## N2O adsorbed on hydroxylated hexagonal La2O3(0001), with 10.0 OH per nm², coverage 0.83 per nm², intact
r2SCAN+rVV10 results
remark: one of several forms of this termination; the surface is metastable, as it has a lower form
min. d(N–La), adsorbate N to surface La: 3.18 Å
largest N-N bond length change upon adsorption: -0.001 Å
largest Δd(N-O) on adsorption: 0.000 Å